formula, space group, case, functional, remark, result
Ta5N6, P63/mcm, Bi migration by the interstitial mechanism, PBEsol on r2SCAN geometries, not checked against measurements, "energy of the true interstitial relative to the lowest-energy configuration, in which it occupies a host site 0.25 eV"
Si0.5Ge0.5(100)-(2×1) with the dangling bond of every dimer atom saturated by one Cl, -, "N atom (in H8NSi3; bonded to 3 Si) of reacted trisilylamine (split into ClH8NSi3 (with Cl from the slab, with no bond to the surface) and H (on Ge)), coverage 0.82 per nm²", HSE06 ΔSCF on r2SCAN+rVV10 geometries, not checked against measurements; one random arrangement of the alloy; other products may be lower, N 1s chemical shift referenced to the nitrogen atom bonded to 3 Si in the free SiH3(NSi2H6) molecule -0.61 eV
O-site C with added H close to the a-HfO2/a-InGaZnO4 interface, -, 6.7 Å into the amorphous InGaZnO4 from interface 1, HSE06, one site in one model; the passivant doesn't stay bonded at the defect, "net spin moment, q = +1 0.00 μB"
m-ZrO2, -, "Mn_i center, in the lowest form on its migration path", HSE06, a rival form or path lies close; not checked against measurements, "relaxation volume at charge +2, Fermi level at the top of the valence band 7.2 Å3; relaxation volume for q = +2, E_F at the CBM 6.1 Å3"
amorphous In-Zn-O with In:Zn = 2:1, -, "Zn atom (bonded to 5 O at 1.90 to 2.21 Å), defect-free, quenched sample 6", LAK on r2SCAN geometries, such values missed their lab check; a learned potential made the glass, ⁶⁷Zn quadrupole coupling C_Q (eQV_zz/h) 13.7 MHz
gaseous SiO2, -, name: silicon dioxide, binary-encounter-Bethe (BEB) theory on G0W0 levels//ωB97X-D3(BJ), not checked against measurements, Maxwellian electron-impact ionization rate coefficient at T_e = 2 eV 4.8e-17 m³/s; Maxwellian electron-impact ionization rate coefficient at T_e = 3 eV 6e-16 m³/s; Maxwellian electron-impact ionization rate coefficient at T_e = 5 eV 5.3e-15 m³/s; Maxwellian electron-impact ionization rate coefficient at T_e = 10 eV 3.3e-14 m³/s
cubic InP, "F-43m, No. 216", "(S_P–P_In) defect complex, in its lowest form at each charge", r²SCAN, -, "algebraically smallest eigenvalue of P_ij, the elastic dipole tensor, in the +1 charge state with E_F at the valence-band edge (positive if the crystal expands) -8.1 eV; middle eigenvalue of the elastic dipole tensor, charge state +1, E_F at the valence band maximum (positive for lattice expansion) -8.1 eV; P_1 in the +1 charge state for E_F = E_v (elastic dipole principal values ordered P_1 ≥ P_2 ≥ P_3, positive for dilatation of the crystal) 9.0 eV"
gaseous SiH2Me, -, name: dihydrido(methyl)silicon, binary-encounter-Bethe (BEB) theory on G0W0 levels//ωB97X-D3(BJ), not checked against measurements, total cross section for ionization by electron impact at 70 eV 7.73 Å²; total cross section for ionization by electron impact at 100 eV 7.22 Å²; total cross section for ionization by electron impact at 200 eV 5.40 Å²; total cross section for ionization by electron impact at 500 eV 3.02 Å²; total cross section for ionization by electron impact at 1000 eV 1.80 Å²